Gd7CoI12 (P1) by HSE06 → calculated least direct gap 0.48 eV, calculated band gap with spin-orbit coupling 0.47 eV
Ag2ZnBr4 (I-42m, tetragonal) by HSE06 → calculated least direct gap 3.24 eV, calculated band gap with spin-orbit coupling 3.16 eV
CsUOsO6 (Imma, orthorhombic) by HSE06 → calculated least direct gap 1.72 eV
C7H7Br (P2_1, monoclinic) by r2SCAN+rVV10 → calculated least direct gap 3.88 eV